Computed values

r2SCAN predicts that the neutral lanthanum vacancy (next to 3 Al and 4 Si) in AlLa2Si (space group Amm2, no. 38) (supercell size: 48 atoms, reference: pure elements) has a defect formation enthalpy ΔHf of 2.96 eV.

r2SCAN+D3(BJ) predicts that the (1 1 0) surface plane of FeB-type zirconium monogermanide (6.8 Å thick film) has an electron work function of 3.63 eV.

r2SCAN predicts that ZrHf2N (space group Pnna, no. 52) has a lattice constant a of 5.611 angstrom, a lattice constant b of 5.155 angstrom, a lattice parameter c of 9.807 angstrom, a mass per unit volume of 10.82 g/cm³, an average distance from each atom to its closest neighbor of 2.240 angstrom and a shortest interatomic distance of 2.225 angstrom.

EAM (force field) predicts that Al5W2 (space group P4/mbm, no. 127) has a volume of 19.0 Å³ per atom.

PBEsol gives phosphorus on the nitrogen site in In2Zr6N (space group Fm-3m, no. 225) (1 out of 4) a density of electronic states g(E) within roughly 0.4 eV on either side of the Fermi level of 0.967 states/eV per atom.

LDA gives TaRb3Se2Po2 (space group Fmm2, no. 42) a volume of 37.3 Å³ per atom.

PET-OMat-S (machine-learned potential) predicts that the (1 1 0) surface plane of Ni3Co4Ru (space group Pmm2, no. 25) (6.1 Å thick film) has a γ_surf of 2.08 J m-2.

PET-MAD-S 1.6 (machine-learned potential) gives the (0 1 0) surface plane of BiCu2Ba2S5 (space group C2/m, no. 12) (8.1 Å thick film) a γ_surf of 0.52 J m-2.

PBEsol+D3 predicts that ordered Cd0.75Hg0.25Se0.75S0.25 (space group Amm2, no. 38) (remark: doubtful: it includes the strain energy of another functional's geometry) has an enthalpy of formation of -0.46 eV per atom.

r2SCAN predicts that the neutral selenium vacancy (next to 3 Mo) in a sheet of Mo2NbSe6 (supercell size: 27 atoms, reference: pure elements) has a defect formation enthalpy ΔHf of 2.99 eV.

BLYP+D3 gives the neutral germanium vacancy in ordered Sn0.25Ge0.5Si0.25O2 (space group Cmmm, no. 65) (supercell size: 24 atoms, reference: pure elements) (remark: doubtful: it includes the strain energy of another functional's geometry) a defect formation enthalpy ΔHf of 9.61 eV.

r2SCAN gives ordered Ba0.5Sr0.5TlI3 (space group R3, no. 146) a lattice constant a of 8.750 angstrom, a lattice parameter c of 22.75 angstrom, a mass per unit volume of 4.608 g/cm³, an average distance from each atom to its closest neighbor of 3.356 angstrom and an average distance from Tl to its 6 nearest neighbors of 3.535 angstrom.

HSE06 predicts that the (10-10) surface of Rb2CdSnCl6 (space group R-3) (6.6 Å film) has a γ_surf of 0.12 J m-2.

r2SCAN predicts that Al3GaN4 (space group I-42m) has a compression modulus of 208 GPa.

HSE06 predicts that a neutral In-on-Ga antisite in Zr2InGa2 (space group P4/mbm) (30-atom cell, from the pure elements) (remark: doubtful: it includes the strain energy of another functional's geometry) has a defect formation enthalpy ΔHf of 1.16 eV.

HSE06 predicts that the (0 0 1) surface plane of Ti2HfGeO8 (space group Immm, no. 71) (9.8 Å thick film) has a conduction band minimum below the vacuum level of 4.95 eV.